According to HSE06, the (100) face of InPt₄ (I4/m) (film thickness 9.4 Å) has a theoretical band gap of 0.0 eV.